amorphous InGaZnO$_4$ generated with a cooling rate of 3 K/ps, O atom (bonded to 2 Ga and 2 Zn; 2.82 Å from the defect) at an O vacancy (charge +2; the missing O was bonded to 1 Ga and 2 Zn; nearest metals Ga at 2.0 Å, Zn at 2.1 Å, Zn at 2.7 Å, Ga at 3.1 Å and Ga at 3.1 Å) / HSE06 on r²SCAN geometries (remark: such values missed their lab check; a learned potential made the glass; the structure isn't a minimum in HSE06; includes a lasting rearrangement of the glass) / quadrupole coupling C_Q of ¹⁷O: -2.89 MHz